{"compound": "NbCoGe", "space_group": "F4̄3m", "method": "HISS", "mean electron effective mass [electron masses]": 1.07}
{"compound": "CuGaO₂", "space_group": "Cmcm", "method": "r2SCAN", "mean electron effective mass [electron masses]": 0.48}
{"compound": "Al₃B₅N₅P₃", "space_group": "Cm", "method": "r²SCAN+D3(BJ)", "mean electron effective mass [electron masses]": 0.89}
{"compound": "Ga₇N₃As₄", "space_group": "R3", "method": "PBEsol", "mean electron effective mass [electron masses]": 0.04}
{"compound": "AsP₅", "space_group": "Cm", "system": "2D sheet, N = 2 layers", "method": "r²SCAN+rVV10", "mean electron effective mass [electron masses]": 0.20}
{"compound": "In₂Te₅(II)", "method": "rVV10", "mean electron effective mass [electron masses]": 0.14}
{"compound": "GeC", "space_group": "P4₂/mnm", "method": "GFN1-xTB (tight binding)", "mean electron effective mass [electron masses]": 0.26}
{"compound": "CdHg₂S₃", "space_group": "Imm2", "method": "r2SCAN", "mean electron effective mass [electron masses]": 0.04}
{"compound": "Sr₄AsPClBr", "space_group": "P2/m", "method": "LDA", "remark": "doubtful", "mean electron effective mass [electron masses]": 0.38}
{"compound": "KAuTe₂", "space_group": "P4/mbm", "method": "LDA", "mean electron effective mass [electron masses]": 0.55}
{"compound": "K₄LiAg₃Se₄", "space_group": "I4̄2m", "method": "PBEsol", "mean electron effective mass [electron masses]": 0.16}
{"compound": "SrBF₅", "space_group": "Amm2", "method": "r2SCAN", "mean electron effective mass [electron masses]": 0.56}
{"compound": "K₂AgAuSeS", "space_group": "Cm", "method": "HISS", "mean electron effective mass [electron masses]": 0.23}
{"compound": "HfZr3S8", "space_group": "P2/m", "method": "rVV10", "remark": "doubtful", "mean electron effective mass [electron masses]": 0.66}
{"compound": "Sr6HfO8", "space_group": "Fm-3m", "method": "LDA", "mean electron effective mass [electron masses]": 0.41}
{"compound": "PbSbO₂I", "space_group": "P2₁/m", "method": "MS0", "remark": "doubtful", "mean electron effective mass [electron masses]": 0.65}
{"compound": "ordered Ba₁.₅Sr₀.₅CuAsO", "space_group": "Pm", "method": "r²SCAN+rVV10", "remark": "doubtful", "mean electron effective mass [electron masses]": 0.39}
{"compound": "MgCdZn2Se2S2", "space_group": "Cm", "method": "PBEsol", "mean electron effective mass [electron masses]": 0.13}
{"compound": "Cd2Hg2ZnTe5", "space_group": "I-4m2", "method": "r2SCAN", "mean electron effective mass [electron masses]": 0.04}
{"compound": "CsNaZnS₂", "space_group": "C2/c", "method": "LDA", "mean electron effective mass [electron masses]": 0.24}
{"compound": "TeSe₂", "space_group": "C2/m", "system": "2D sheet, N = 4 layers", "method": "LDA", "mean electron effective mass [electron masses]": 0.19}
{"compound": "Cs₃Rb₂CuBiSb", "space_group": "R3m", "method": "PBEsol", "mean electron effective mass [electron masses]": 0.17}
{"compound": "Zn3Cd2HgTe6", "space_group": "Cm", "method": "r2SCAN", "mean electron effective mass [electron masses]": 0.09}
{"compound": "Bi2Sb2S3Te3", "space_group": "P2/m", "method": "r²SCAN+D3(BJ)", "remark": "doubtful: the gap is so narrow that the bands may be inverted", "mean electron effective mass [electron masses]": 0.14}
{"compound": "AlSiO₃", "space_group": "P3̄1m", "method": "r2SCAN", "remark": "doubtful", "mean electron effective mass [electron masses]": 2.43}
{"compound": "ordered MgGeP₀.₅Sb₁.₅", "space_group": "C2", "method": "mTASK", "remark": "doubtful", "mean electron effective mass [electron masses]": 0.45}
{"compound": "SnSSe", "space_group": "C2/m", "system": "2D sheet, thickness 1 layer", "method": "r²SCAN+D3(BJ)-ATM", "mean electron effective mass [electron masses]": 0.34}
{"compound": "ordered Hf₀.₆Ti₀.₄S₂", "space_group": "C2/m", "method": "BEEF-vdW", "remark": "doubtful", "mean electron effective mass [electron masses]": 0.86}
{"compound": "RbLi₂F₃", "space_group": "I4/mmm", "method": "MS-B86bl", "mean electron effective mass [electron masses]": 0.59}
{"compound": "IrSiTe", "space_group": "P2₁/c", "method": "r2SCAN", "mean electron effective mass [electron masses]": 1.24}
{"compound": "ordered Mg₀.₂₅Cd₀.₂₅Zn₀.₅Te", "space_group": "P3m1", "method": "PBEsol", "mean electron effective mass [electron masses]": 0.10}
{"compound": "B₃PN₂", "space_group": "Cmcm", "method": "rev-vdW-DF2", "mean electron effective mass [electron masses]": 0.48}